| formula | space group | system | theory | remark | principal ¹⁷O hyperfine value (smallest in size) [MHz] | principal ¹⁷O hyperfine value (middle in size) [MHz] | principal ¹⁷O hyperfine value (largest in size) [MHz] | core-polarization part of the isotropic ¹⁷O hyperfine coupling [MHz] |
|---|---|---|---|---|---|---|---|---|
| ferroelectric orthorhombic HfO2 | - | defect pair of magnesium substituting for hafnium and titanium substituting for hafnium, charge -1, spin 1/2, about C1 symmetry, nucleus: O with 2 Hf at 2.00 to 2.08 Å and 1 Mg at 2.14 Å, 2.66 Å from the atom with the most spin | hybrid DFT (HSE06) | this charge is never the stable one; the electron may be partly the host's own | 0.05 | -0.16 | -21.1 | 5.67 |
| beta-Ga2O3 | - | defect pair of calcium substituting for gallium and germanium substituting for gallium, charge +1, spin 1/2, on the Ga site with 4 O at a mean 1.84 Å and the Ga site with 6 O at a mean 2.00 Å, about C1 symmetry, nucleus: O with 3 Ga at 1.85 to 1.96 Å, 2.74 Å from the atom with the most spin | hybrid DFT (HSE06) | - | -1.17 | -1.49 | -24.9 | 6.30 |
| baddeleyite (ZrO2) | - | yttrium substituting for zirconium, charge +1, spin 1, about C1 symmetry, nucleus: O with 2 Zr at 2.01 to 2.14 Å and 1 Y at 2.17 Å, 2.83 Å from the atom with the most spin | hybrid DFT (HSE06) | a lower, rearranged state exists | -0.15 | -1.20 | -9.26 | 2.68 |
| HfZrO4 | Pc | N on O's site next to Sc on Hf's site, polar orthorhombic phase, Hf and Zr in alternate (001) planes, charge +3, spin 1/2, on the O site with 2 Hf and 1 Zr at a mean 2.11 Å, about C1 symmetry, nucleus: O with 2 Hf at 2.10 to 2.35 Å and 2 Zr at 2.22 to 2.23 Å, 3.61 Å from the atom with the most spin | hybrid DFT (HSE06) | - | -1.50 | -1.55 | -6.19 | 1.13 |
| α-Al2O3 | R-3c, No. 167 | defect pair of gallium substituting for aluminum and an aluminum monovacancy, charge -1, spin 1, about C1 symmetry, nucleus: O with 3 Al at 1.87 to 1.99 Å, with the most spin | hybrid DFT (HSE06) | - | 35.4 | 35.5 | -151 | 52.1 |